DFT results

We ran HSE06+D3(BJ) on Ga2S2BrI (Pmm2) and found that its lowest zone-center optical phonon frequency (negative if imaginary) is 53.83 cm⁻¹. We ran PBEsol on CsCl-type TiRu (under +6.75% shear between [001] and [110]) and found that its lowest zone-center optical phonon frequency (negative if imaginary) is 212.0 cm⁻¹.